Calculations on vanadium substituting for niobium in A15 AuNb3 (4.17% V) with DFT (r2SCAN) yield a lattice constant a of 5.207 Å, an average distance from the impurity site to the 14 nearest atoms of 3.007 Å and a ΔV_atom/V_atom of -0.588 %. With MACE-MPA-0 (machine-learned potential), we obtain for CoNbTi2Hf3Sb2 [Amm2, orthorhombic] a V/N of 19.2 Å³/atom. Calculations on Nb8CN4 [P4/mmm] with DFT (r2SCAN) yield a DOS within ~0.4 eV of EF of 0.553 states/eV per atom. With DFT-LDA, we obtain for tin substituting for indium (Sn_{In}) (site 5 of 5) in Ga2In5P4As3 [Cm, monoclinic] (1 in 10) a calculated occupied-unoccupied gap of 0.000 eV. With DFT (r2SCAN), we obtain for the (001) surface of LaNi4In6 [I-42m] (14.2 Å film) an electron work function of 4.37 eV. With DFT (r2SCAN), we obtain for Zr2ScMg(110) [P4mm, tetragonal] (8.9 Å film) an electron work function of 3.56 eV. With WC, we obtain for CoAsP [P21/c, monoclinic] a direction-averaged hole mass mh (harmonic mean) of 0.468 m₀. With DFT (PBEsol), we obtain for ScCeSb(100) [I4/mmm, tetragonal] (8.8 Å film) a surface energy γ of 1.14 J/m².